| Compound | Symmetry | Method | Remark | Result | measured |
|---|---|---|---|---|---|
| Mn3O4 | I41/a | HSE06 | - | calculated least direct gap 2.99 eV | - |
| Cs2USe3 | C2/m, monoclinic | HSE06 | - | calculated least direct gap 2.44 eV | - |
| AgGaGe2O6 | C2/c, monoclinic | HSE06 | - | calculated least direct gap 2.91 eV; calculated band gap with spin-orbit coupling 2.71 eV | - |
| TiVSe2I2 | Imm2, orthorhombic | HSE06 | - | calculated least direct gap 1.53 eV | - |
| C4H4O3N2 | P-1, triclinic | HSE06 | - | calculated least direct gap 3.76 eV; calculated band gap with spin-orbit coupling 3.65 eV | - |
| EuTiO3 | Pm-3m | HSE06 | - | calculated least direct gap 0.62 eV | - |
| Ba2MgWN4 | Pmmn, orthorhombic | r2SCAN | - | calculated least direct gap 1.81 eV; calculated band gap with spin-orbit coupling 1.64 eV | - |
| Sc2(SeO3)3 | P63/m, hexagonal | HSE06 | - | calculated least direct gap 5.83 eV; calculated band gap with spin-orbit coupling 5.71 eV | - |
| Sr4P2O | Cmce, orthorhombic | HSE06 | - | calculated least direct gap 2.04 eV; calculated band gap with spin-orbit coupling 2.00 eV | - |
| C8H10CoN4O6S2 | P-1, triclinic | HSE06 | - | calculated least direct gap 3.79 eV | - |
| BaSnF4 | Cmcm, orthorhombic | HSE06 | - | calculated least direct gap 4.50 eV; calculated band gap with spin-orbit coupling 4.27 eV; calculated least direct gap with spin-orbit coupling 4.48 eV | - |
| Ba4Ir3O10 | Cmce, orthorhombic | HSE06 | - | calculated least direct gap 0.74 eV | - |
| TlMnNpBr6 | P-31c | HSE06 | - | calculated least direct gap 3.75 eV | - |
| C14H8Cl2N2O | P-1, triclinic | HSE06 | - | calculated least direct gap 4.14 eV; calculated band gap with spin-orbit coupling 3.97 eV | - |
| Zn2SiO4-V | Imma, orthorhombic | HSE06 | - | calculated least direct gap 4.39 eV; calculated band gap with spin-orbit coupling 4.22 eV | Zn2SiO4 (willemite, R-3): band gap 5.4 eV |
| MnMo2Se4S2 | Cc | HSE06 | - | calculated least direct gap 0.88 eV | - |
| NiCo2Mn3(PO4)6 | P1, triclinic | HSE06 | - | calculated least direct gap 1.69 eV | - |
| FrBiCdCl6 | P312, trigonal | HSE06 | - | calculated least direct gap 5.08 eV; calculated band gap with spin-orbit coupling 3.87 eV; calculated least direct gap with spin-orbit coupling 3.91 eV | - |
| Ga2ZrBr6 | P21/c, monoclinic | HSE06 | - | calculated least direct gap 2.83 eV; calculated band gap with spin-orbit coupling 2.78 eV | - |
| Sr3Ta2O8 | C2/c, monoclinic | HSE06 | - | calculated least direct gap 5.62 eV; calculated band gap with spin-orbit coupling 5.60 eV; calculated least direct gap with spin-orbit coupling 5.60 eV | - |
| Y3CrS6 | Pnnm, orthorhombic | HSE06 | - | calculated least direct gap 1.30 eV | - |
| SrZrV2O8 | P-3m1, trigonal | HSE06 | - | calculated least direct gap 4.56 eV; calculated band gap with spin-orbit coupling 4.54 eV | - |
| Ba3BiRu2O9 | C2/c, monoclinic | HSE06 | - | calculated least direct gap 1.79 eV | - |
| SrNiN | Pnma, orthorhombic | HSE06 | - | calculated least direct gap 1.05 eV | - |
| MnPaPu2O8 | P-1, triclinic | HSE06 | - | calculated least direct gap 2.72 eV | - |
| C8H18Cl4N2O4Pt | P21/c, monoclinic | HSE06 | - | calculated least direct gap 3.81 eV; calculated band gap with spin-orbit coupling 3.58 eV; calculated least direct gap with spin-orbit coupling 3.62 eV | - |
| AuP | Imma, orthorhombic | HSE06 | - | calculated least direct gap 1.29 eV; calculated band gap with spin-orbit coupling 1.19 eV; calculated least direct gap with spin-orbit coupling 1.20 eV | - |
| PmRhH6 | R-3m, rhombohedral | HSE06 | 4f levels left out | calculated least direct gap 3.17 eV | - |
| K2DyHoSe4 | P2/m | HSE06 | 4f levels left out | calculated least direct gap 2.71 eV | - |
| K2(NH3)H2 | Cm, monoclinic | HSE06 | - | calculated least direct gap 4.57 eV; calculated band gap with spin-orbit coupling 4.54 eV | - |
| NaCo5S8 | C2/m, monoclinic | HSE06 | - | calculated least direct gap 1.52 eV; calculated band gap with spin-orbit coupling 1.13 eV | - |
| BaBiO2F | P21/m, monoclinic | r2SCAN | - | calculated least direct gap 3.61 eV; calculated band gap with spin-orbit coupling 3.19 eV | - |